First-principles data

At the rev-vdW-DF2 level, the dissociation of adsorbed Ti(C6H6)(NH3) into adsorbed Ti(C6H6)(NH2) and H on the N/Ti-terminated TiN(100) surface shows a length of the breaking N-H bond in the transition state of 1.36 Å, an imaginary frequency of the transition state (magnitude, rigid slab) of 1365 cm⁻¹, a net Bader charge of the adsorbate at the transition state of 0.24 e and a ΔZPE‡ (forward) of -0.14 eV.

According to rev-vdW-DF2, hydrogen transfer from adsorbed CH3NH2 to the Si-terminated TiSi(210) surface (b < c < a setting) to form adsorbed CH3NH has a length of the breaking N-H bond in the transition state of 1.54 Å, an imaginary frequency of the transition state (magnitude, rigid slab) of 880 cm⁻¹, a net Bader charge of the adsorbate at the transition state of -0.54 e and a ΔZPE‡ (forward) of -0.23 eV.

According to rev-vdW-DF2, the reaction CHNH* → HCN* + H* on Al-terminated γ-TiAl(110) has a length of the breaking N-H bond in the transition state of 1.38 Å, an imaginary frequency of the transition state (magnitude, rigid slab) of 1216 cm⁻¹, a net Bader charge of the adsorbate at the transition state of -2.37 e and a ΔZPE‡ (forward) of -0.15 eV.

At the rev-vdW-DF2 level, the elementary step CH3NHC* → CH3NC* + H* on the Si-terminated (011) surface of MnP-type RhSi (axes b < a < c) shows a length of the breaking N-H bond in the transition state of 1.56 Å, an imaginary frequency of the transition state (magnitude, rigid slab) of 773 cm⁻¹, a net Bader charge of the adsorbate at the transition state of -0.62 e and a ΔZPE‡ (forward) of -0.22 eV.